Compound  Case  Functional  Remark  Result
amorphous indium gallium oxide with an atomic In:Ga ratio of 1:5  Ga atom (bonded to 4 O; 2.62 Å from the defect) at an O vacancy holding two H (charge 0; as two H on metals; the missing O was bonded to 3 Ga; nearest metals Ga at 1.9 Å, Ga at 2.0 Å, Ga at 2.1 Å, Ga at 3.7 Å and Ga at 3.9 Å)  DFT-r2SCAN  such values missed their lab check; a learned potential made the glass  C_Q (e²qQ/h) of ⁷¹Ga 23.2 MHz; quadrupolar asymmetry 0.45
amorphous 1:4:1 indium-gallium-zinc oxide  Ga atom (bonded to 5 O at 1.85 to 2.00 Å), undefected host, quenched structure no. 4  r2SCAN with semicore states  such values missed their lab check; a learned potential made the glass  C_Q (e²qQ/h) of ⁷¹Ga -8.3 MHz
amorphous gallium zinc oxide with an atomic Ga:Zn ratio of 5:1  Ga atom (bonded to 6 O; 3.61 Å from the defect) at an O vacancy holding two H (charge +2; as one H on metal and a hydroxyl; the missing O was bonded to 3 Ga; nearest metals Ga at 1.8 Å, Ga at 1.8 Å, Ga at 2.5 Å, Ga at 3.3 Å and Ga at 3.4 Å)  LAK on r2SCAN geometries  such values missed their lab check; a learned potential made the glass  C_Q (e²qQ/h) of ⁷¹Ga 27.6 MHz
amorphous In-Ga-Zn oxide (In:Ga:Zn = 1:2:1)  Ga atom (bonded to 4 O; 3.49 Å from the defect) at an O vacancy holding one H (charge -1; as H on metal; the missing O was bonded to 1 In, 1 Ga and 1 Zn; nearest metals Ga at 1.8 Å, Zn at 2.1 Å, In at 2.6 Å, Zn at 3.0 Å and Ga at 3.2 Å)  HSE06 on r2SCAN geometries  such values missed their lab check; a learned potential made the glass; it may ionize in a larger cell; metals trap two of the electrons, and in HSE06 such forms are almost never as stable as charge +1  C_Q (e²qQ/h) of ⁷¹Ga 23.0 MHz